Calculated properties

crystal  case  method  remark  transition level above valence band of amorphous HfO2 (+2/+1) [eV]
missing O atom near the interface of amorphous HfO₂ with amorphous SiO₂, atomistic model 2  d_int = 0.3 Å (in a-HfO₂, from interface #1)  DFT-HSE06  one site in one model; a metastable level; a lower structure may be missing; this method missed its lab check  4.38